First-principles data

Compound; Symmetry; Functional; Calculated band gap [eV]
Ag2GaBO4; I-4; HSE06; 2.07